F-covered monoclinic HfO2(-111), 18.3 F atoms/nm², ligand transfer F* + HI → I* + HF, which hands I to a top Hf atom (originally bonded to 5 F and 3 O), surface area of 1.31 nm² per cell by r2SCAN+rVV10 (remark: the starting site has a lower form; the surface is metastable, as it has a lower form) → net Bader charge on the reacting Hf atom at the saddle point 2.78 e, net Bader charge on the reacting F atom at the saddle point -0.74 e, net Bader charge on the reacting H atom at the saddle point 0.77 e, net Bader charge on the reacting I atom at the saddle point -0.53 e